Computed values

chalcopyrite magnesium germanium arsenide, substitutional Li on the Mg site by a hydrogen-like model (on r2SCAN's band mass) (remark: a hydrogen-like estimate) -> depth ΔE of the deepest defect level from the closer of Ec and Ev 0.03 eV, EA − EV of the dopant 0.03 eV